Calculated properties

protonolysis reaction HfCl$_4$ + (CH$_3$)$_3$CNH$_2$ → Hf((CH$_3$)$_3$CNH)Cl$_3$ + HCl in the gas phase by ωB97M-V//ωB97X-D3(BJ) (remark: this method missed its lab check on transition metals' reaction enthalpies) => ΔH$_{rxn}$ at 298 K 60.3 kJ mol⁻¹, ΔG of reaction at 100 °C and 1 bar 64.9 kJ mol⁻¹, ΔG of reaction at 200 °C and 1 bar 66.8 kJ mol⁻¹, ΔG of reaction at 300 °C and 1 bar 68.7 kJ mol⁻¹, ΔG of reaction at 400 °C and 1 bar 70.5 kJ mol⁻¹
exchange reaction Co(CH$_2$CHCH$_2$)(CO)$_3$(g) + AlI$_3$(g) → CoI(CO)$_3$(g) + Al(CH$_2$CHCH$_2$)I$_2$(g) by ωB97M-V//ωB97X-D3(BJ) (remark: not checked against measurements) => ΔH$_{rxn}$ at 298 K 14.5 kJ mol⁻¹, ΔG of reaction at 100 °C and 1 bar -7.4 kJ mol⁻¹, ΔG of reaction at 200 °C and 1 bar -12.9 kJ mol⁻¹, ΔG of reaction at 300 °C and 1 bar -18.4 kJ mol⁻¹, ΔG of reaction at 400 °C and 1 bar -23.9 kJ mol⁻¹
gas-phase reaction Hf(CH3)2Cp2 + Si(NH2)4 → Hf(CH3)2(NH2)Cp + Si(NH2)3(cyclo[CHCHCHCHCH]), second reactant: a molecular model of an amino group; surface modeled: silicon nitride by PBE0-D3(BJ)//ωB97X-D3(BJ) (remark: not checked against measurements) => ΔH$_{rxn}$ at 298 K 134.1 kJ mol⁻¹
vapor-phase conversion of Pt(CH$_3$)$_2$(CO) into Pt(C$_2$H$_5$)(CH$_3$)$_2$I(CO) via CH$_3$CH$_2$I oxidative addition by PW6B95-D3(BJ)//ωB97X-D3(BJ) (remark: the same calculation in ωB97M-V missed its lab check on transition metals' reaction enthalpies; the path may end in a higher isomer of the product) => ΔH$_{rxn}$ at 298 K -71.7 kJ mol⁻¹
the gas-phase protolysis Mo(OH)2Cl3 + H2O → Mo(OH)3Cl2 + HCl by r2SCAN-D4//ωB97X-D3(BJ) (remark: the same calculation in ωB97M-V missed its lab check on transition metals' reaction enthalpies) => ΔH$_{rxn}$ at 298 K 6.2 kJ mol⁻¹
the gas-phase protolysis AlF3 + PH3 → Al(PH2)F2 + HF by CCSD(T)//ωB97X-D3(BJ) => ΔH$_{rxn}$ at 298 K 126.6 kJ mol⁻¹
exchange reaction TiBr$_4$(g) + In(CH$_3$)$_3$(g) → Ti(CH$_3$)Br$_3$(g) + In(CH$_3$)$_2$Br(g) by ωB97M-V//ωB97X-D3(BJ) (remark: not checked against measurements) => ΔH$_{rxn}$ at 298 K -29.6 kJ mol⁻¹, ΔG of reaction at 100 °C and 1 bar -33.3 kJ mol⁻¹, ΔG of reaction at 200 °C and 1 bar -35.1 kJ mol⁻¹, ΔG of reaction at 300 °C and 1 bar -37.0 kJ mol⁻¹, ΔG of reaction at 400 °C and 1 bar -39.0 kJ mol⁻¹
insertion AlH(CH$_3$)$_2$(g) + SiHCl(g) → AlH(SiHClCH$_3$)(CH$_3$)(g) by PBE0-D3(BJ)//ωB97X-D3(BJ) (remark: an atom bridges the metal and another atom in the product) => ΔH$_{rxn}$ at 298 K -207.6 kJ mol⁻¹
the gas-phase abstraction SiCl(CH3)3 + O → SiCl(CH2)(CH3)2 + OH by CCSD(T)//ωB97X-D3(BJ) => ΔH$_{rxn}$ at 298 K -0.4 kJ mol⁻¹
the gas-phase ligand exchange Pt(acac)2 + BCl3 → Pt(acac)Cl + BCl2OC(CH3)(CHC(CH3)(O)), acac: acetylacetonate by r2SCAN-D4//ωB97X-D3(BJ) (remark: not checked against measurements) => ΔH$_{rxn}$ at 298 K 40.2 kJ mol⁻¹
gas-phase reaction CoCl$_2$ + HN(CH$_3$)$_2$ → Co(N(CH$_3$)$_2$)Cl + HCl by CCSD(T)//ωB97X-D3(BJ) (remark: the same calculation in ωB97M-V missed its lab check on transition metals' reaction enthalpies) => ΔH$_{rxn}$ at 298 K 78.4 kJ mol⁻¹
the gas-phase ligand exchange GaH2(C2H5) + AlH3 → GaH3 + AlH2(C2H5) by PBE0-D3(BJ)//ωB97X-D3(BJ) (remark: not checked against measurements) => ΔH$_{rxn}$ at 298 K -8.4 kJ mol⁻¹
the gas-phase abstraction Pt(CH3)3Cp + NH2 → Pt(CH2)(CH3)2Cp + NH3 by r2SCAN-D4//ωB97X-D3(BJ) (remark: the same calculation in ωB97M-V missed its lab check on transition metals' reaction enthalpies) => ΔH$_{rxn}$ at 298 K -34.7 kJ mol⁻¹
vapor-phase conversion of IrCl(CO)$_3$ into IrH(SiHCl$_2$)Cl(CO)$_3$ via SiH$_2$Cl$_2$ oxidative addition by PW6B95-D3(BJ)//ωB97X-D3(BJ) (remark: the same calculation in ωB97M-V missed its lab check on transition metals' reaction enthalpies) => ΔH$_{rxn}$ at 298 K -59.1 kJ mol⁻¹
gas-phase oxidative addition Ru(cymene) + HF → RuH(cymene)F, cymene: p-cymene by PBE0-D3(BJ)//ωB97X-D3(BJ) (ωB97X-V for some structures) (remark: the same calculation in ωB97M-V missed its lab check on transition metals' reaction enthalpies) => ΔH$_{rxn}$ at 298 K -168.7 kJ mol⁻¹
VOCl₃(g) + (CH₃)₂NNH₂(g) → VO(CH₃N(CH₃)NH)Cl₂(g) + HCl(g) by CCSD(T)//ωB97X-D3(BJ) (remark: the same calculation in ωB97M-V missed its lab check on transition metals' reaction enthalpies) => ΔH$_{rxn}$ at 298 K -51.4 kJ mol⁻¹
homogeneous gas-phase protolytic reaction between Ta(NH$_2$)$_3$F$_2$ and NH$_3$ producing Ta(NH$_2$)$_4$F and HF by r2SCAN-D4//ωB97X-D3(BJ) (remark: the same calculation in ωB97M-V missed its lab check on transition metals' reaction enthalpies) => ΔH$_{rxn}$ at 298 K 112.0 kJ mol⁻¹
homogeneous gas-phase protolytic reaction between RhHF$_5$ and H$_2$ producing RhH$_2$F$_4$ and HF by CCSD(T)//ωB97X-D3(BJ) (remark: the same calculation in ωB97M-V missed its lab check on transition metals' reaction enthalpies; a large T1 diagnostic; a species has a lower, rearranged form; a species is a high-lying quartet, not what would really form) => ΔH$_{rxn}$ at 298 K -113.5 kJ mol⁻¹
exchange reaction Nb(CH$_3$)$_3$Cl$_2$(g) + Zn(C$_2$H$_5$)$_2$(g) → Nb(C$_2$H$_5$)(CH$_3$)$_3$Cl(g) + Zn(C$_2$H$_5$)Cl(g) by ωB97M-V//ωB97X-D3(BJ) (remark: not checked against measurements) => ΔH$_{rxn}$ at 298 K 11.7 kJ mol⁻¹, ΔG of reaction at 100 °C and 1 bar 15.5 kJ mol⁻¹, ΔG of reaction at 200 °C and 1 bar 15.6 kJ mol⁻¹, ΔG of reaction at 300 °C and 1 bar 15.5 kJ mol⁻¹, ΔG of reaction at 400 °C and 1 bar 15.2 kJ mol⁻¹
protonolysis reaction InF$_3$ + (CH$_3$)$_3$CNH$_2$ → In((CH$_3$)$_3$CNH)F$_2$ + HF in the gas phase by PBE0-D3(BJ)//ωB97X-D3(BJ) => ΔH$_{rxn}$ at 298 K 13.4 kJ mol⁻¹
the gas-phase reaction Al(CH3CH(CH3)O)(CH3)2 + SiCl(OSiH3)3 → Al(CH3CH(CH3)O)(CH3)Cl + Si(CH3)(OSiH3)3, second reactant: a molecular model of a chloride; surface modeled: silica by CCSD(T)//ωB97X-D3(BJ) (remark: not checked against measurements; the pair has a much lower bound form, so the molecule may stay on the site instead) => ΔH$_{rxn}$ at 298 K -74.8 kJ mol⁻¹
protonolysis reaction IrCl₃(g) + HCOOH(g) → Ir(HCOO)Cl₂(g) + HCl(g) by r2SCAN-D4//ωB97X-D3(BJ) (remark: the same calculation in ωB97M-V missed its lab check on transition metals' reaction enthalpies; strong spin-orbit coupling is left out) => ΔH$_{rxn}$ at 298 K -30.0 kJ mol⁻¹
gas-phase reaction Ru(C2H5)Cp(CO)2 + Si(CH3)(OSiH3)3 → Ru(C2H5)(CH3)(CO)2 + Si(OSiH3)3(cyclo[CHCHCHCHCH]), second reactant: a molecular model of a methyl; surface modeled: a low-k organosilicate by PW6B95-D3(BJ)//ωB97X-D3(BJ) (ωB97X-V for some structures) (remark: not checked against measurements) => ΔH$_{rxn}$ at 298 K 235.6 kJ mol⁻¹
the gas-phase reaction Hf(CH3O)3Cp + cyclo[NHSiH2NHSiH2] → Hf(NHSiH2NHSiH2OCH3)(CH3O)2Cp, second reactant: a molecular model of a silazane ring of two Si; surface modeled: silicon nitride by PBE0-D3(BJ)//ωB97X-D3(BJ) (remark: not checked against measurements; the new group bends back onto the metal, which a surface may not allow; a structure keeps a stray imaginary mode) => ΔH$_{rxn}$ at 298 K -99.2 kJ mol⁻¹
gas-phase ligand exchange Ir(hfac)(CO)2 + BH3 → IrH(CO)2 + BH2OC(CF3)(CHC(CF3)(O)), hfac: hexafluoroacetylacetonate by r2SCAN-D4//ωB97X-D3(BJ) (remark: not checked against measurements) => ΔH$_{rxn}$ at 298 K 33.7 kJ mol⁻¹
the gas-phase reaction Al(CH3)3 + Si(NH2)(OSiH3)3 → Al(NHSi(OSiH3)3)(CH3)2 + CH4, second reactant: a molecular model of an amino group on oxide; surface modeled: silicon oxynitride by ωB97M-V//ωB97X-D3(BJ) (remark: not checked against measurements; the new group bends back onto the metal, which a surface may not allow) => ΔH$_{rxn}$ at 298 K -131.9 kJ mol⁻¹, ΔG of reaction at 100 °C and 1 bar -107.3 kJ mol⁻¹, ΔG of reaction at 200 °C and 1 bar -100.9 kJ mol⁻¹, ΔG of reaction at 300 °C and 1 bar -94.5 kJ mol⁻¹, ΔG of reaction at 400 °C and 1 bar -88.1 kJ mol⁻¹
gas-phase protolysis Ni(CH2CHCH2)Cp + (CH3)2NNH2 → Ni(CH3N(CH3)NH)Cp + CH3CHCH2 by PW6B95-D3(BJ)//ωB97X-D3(BJ) (remark: the same calculation in ωB97M-V missed its lab check on transition metals' reaction enthalpies) => ΔH$_{rxn}$ at 298 K 11.2 kJ mol⁻¹
gas-phase protolysis SiH3N(CH3)2 + CH3CH(CH3)OH → SiH2(N(CH3)2)(OCH(CH3)2) + H2 by CCSD(T)//ωB97X-D3(BJ) => ΔH$_{rxn}$ at 298 K -107.9 kJ mol⁻¹
oxidative addition PtCl₂(CO)₂(g) + Cl₂(g) → PtCl₄(CO)₂(g) by r2SCAN-D4//ωB97X-D3(BJ) (remark: the same calculation in ωB97M-V missed its lab check on transition metals' reaction enthalpies; the path may end in a higher isomer of the product) => ΔH$_{rxn}$ at 298 K -25.0 kJ mol⁻¹
homogeneous gas-phase protolytic reaction between Ta(OH)I$_4$ and H$_2$O producing Ta(OH)$_2$I$_3$ and HI by ωB97M-V//ωB97X-D3(BJ) (remark: this method missed its lab check on transition metals' reaction enthalpies) => ΔH$_{rxn}$ at 298 K -36.5 kJ mol⁻¹, ΔG of reaction at 100 °C and 1 bar -34.0 kJ mol⁻¹, ΔG of reaction at 200 °C and 1 bar -34.2 kJ mol⁻¹, ΔG of reaction at 300 °C and 1 bar -34.5 kJ mol⁻¹, ΔG of reaction at 400 °C and 1 bar -35.1 kJ mol⁻¹
insertion WF$_6$(g) + GeH$_2$(g) → W(GeH$_2$F)F$_5$(g) by ωB97M-V//ωB97X-D3(BJ) (remark: this method missed its lab check on transition metals' reaction enthalpies) => ΔH$_{rxn}$ at 298 K -61.9 kJ mol⁻¹, ΔG of reaction at 100 °C and 1 bar -13.0 kJ mol⁻¹, ΔG of reaction at 200 °C and 1 bar 1.0 kJ mol⁻¹, ΔG of reaction at 300 °C and 1 bar 14.9 kJ mol⁻¹, ΔG of reaction at 400 °C and 1 bar 28.8 kJ mol⁻¹
homogeneous gas-phase protolytic reaction between Al(CH$_3$)I$_2$ and HI producing AlI$_3$ and CH$_4$ by ωB97M-V//ωB97X-D3(BJ) => ΔH$_{rxn}$ at 298 K -127.9 kJ mol⁻¹, ΔG of reaction at 100 °C and 1 bar -115.6 kJ mol⁻¹, ΔG of reaction at 200 °C and 1 bar -112.1 kJ mol⁻¹, ΔG of reaction at 300 °C and 1 bar -108.4 kJ mol⁻¹, ΔG of reaction at 400 °C and 1 bar -104.4 kJ mol⁻¹